Computed values

Al7InP6As2 (space group C2)
functional: DFT (PBE)
calculated maximum bandgap in the neighbourhood of the Fermi energy: 1.594 eV
calculated energy gap between occupied and unoccupied states: 1.594 eV